First-principles data

Within r²SCAN, LaMg$_3$Zn$_2$ (#12) is found to have a permittivity at 633 nm (ε1) of -8.4 and a permittivity at 633 nm (ε2) of 22.
bismuth selenide chloride (#62) was studied in r2SCAN shifted to the HSE06 gap with spin–orbit coupling, where its refractive index at long wavelengths equals 3.02, its electronic permittivity equals 9.12, its refractive index at 589 nm equals 3.60, its birefringence at long wavelengths equals 0.338, its birefringence at 589 nm equals 0.621 and its onset of direct absorption at 1 per μm equals 1.93 eV.
strontium zincate (#62) was studied in r2SCAN shifted to the HSE06 gap, where its refractive index at long wavelengths equals 1.90, its electronic permittivity equals 3.60, its refractive index at 589 nm equals 1.94, its birefringence at long wavelengths equals 0.040, its birefringence at 589 nm equals 0.043 and its Abbe number equals 31.
NiRh$_3$Ge (#63) was studied in r²SCAN, where its electrons per atom (filled shells, Ge 4p) equals 2.8 and its band centre from the Fermi level (filled shells, Ge 4p) equals -4.80 eV.
Within r²SCAN, SrIn$_3$ (#59) is found to have a permittivity at 633 nm (ε1) of -4.0 and a permittivity at 633 nm (ε2) of 25.
ScCoIn$_5$ (#123) was studied in r²SCAN, where its electrons per atom (filled shells, In 5p) equals 2.1 and its band centre from the Fermi level (filled shells, In 5p) equals -3.61 eV.
Pd$_4$Au$_5$Bi (#12) was studied in r²SCAN, where its reflectance (450 nm) equals 55 %, its reflectance (550 nm) equals 61 %, its reflectance (633 nm) equals 65 % and its reflectance (650 nm) equals 65 %.
Within r2SCAN+rVV10, Ag$_2$HgGeSe$_4$ (#121) is found to have an interband ε2 (3 eV) of 4.9 and an interband ε2 (5 eV) of 6.7.
Within r2SCAN+U shifted to the HSE06 gap, Na$_2$MnFeF$_7$ (#74) is found to have a refractive index at long wavelengths of 1.53, an electronic permittivity of 2.34, a refractive index at 589 nm of 1.67, a birefringence at long wavelengths of 0.062, a birefringence at 589 nm of 0.133 and an onset of direct absorption at 1 per μm of 2.09 eV.
Within r²SCAN, Sr3MgRe2N6 (P-3m1) is found to have a calculated band gap of 1.45 eV.
Within r²SCAN, Y$_2$CuAu (#11) is found to have an interband ε2 (0.5 eV) of 82, an interband ε2 (0.75 eV) of 55, an interband ε2 (1 eV) of 38, an interband ε2 (1.25 eV) of 30, an interband ε2 (1.5 eV) of 22 and an interband ε2 (2 eV) of 12.
Mg3Rh4Sn (R-3m) was studied in r²SCAN, where its mean Bader basin volume (Mg) equals 5.2 Å³, its mean Bader basin volume (Rh) equals 22.4 Å³ and its mean Bader basin volume (Sn) equals 15.9 Å³.
Within r2SCAN+rVV10, orthorhombic K5OIBr2 (Immm) is found to have a distance to the next valence band of 0.36 eV.
Sc$_4$Co$_3$Ag (#123) was studied in r²SCAN, where its mean Bader charge (Sc) equals 1.44 e, its mean Bader charge (Co) equals -1.52 e and its mean Bader charge (Ag) equals -1.17 e.
La8Y2In (C2/m) was studied in r²SCAN, where its net moment equals 0.00 μB per atom.
Within r2SCAN+rVV10, CsBiIn2Br6 (R3) is found to have an energy above hull of 134 meV/atom, a cohesive energy of 2.74 eV/atom, a density of 4.38 g/cm³ and a formation energy with spin-orbit coupling of -0.955 eV/atom.